Calculated properties

A neutral Mg-site vacancy in CsRbMgSn (Amm2) (32-atom simulation cell) was studied in LDA (remark: doubtful: the moment doesn't fit the electron count, so bands are partly filled on this k-mesh), where its total magnetization of the cell equals 0.591 μ_B and its maximum local spin moment equals 0.305 μ_B.

Within r2SCAN+rVV10, Ca at the Na position (site 2 of 2) in Na3Sn2F6Cl (R-3c) (1 in every 6 substituted) (remark: doubtful: the cells may be in different spin or electronic states, so their differences needn't come from the stated change) is found to have a total magnetization of the cell of 0.500 μ_B and a maximum local spin moment of 0.060 μ_B.

Within PBEsol, Co at the Pd position in MnFe3PdNi (Pm) (1 in every 6 substituted) (remark: doubtful: a reported test of magnetic order or of stability may not show what is said of it) is found to have a total magnetization of the cell of 32.91 μ_B and a maximum local spin moment of 2.465 μ_B.

Ge substituting for P in monazite-type BiPO4 (P21/c) (1 in 4) was studied in TASK, where its total magnetization of the cell equals 0.995 μ_B and its maximum local spin moment equals 0.174 μ_B.